When a neutral Ru interstitial in Zr2RuGe2 (P4/mbm) (30-atom cell) is calculated with r²SCAN, the density of states within about 0.4 eV of the Fermi energy is 0.415 states/eV per atom.

When cubic Cu$_4$NiZr (F-43m) is calculated with r2SCAN+rVV10, the density of states within about 0.4 eV of the Fermi energy is 0.473 states/eV per atom.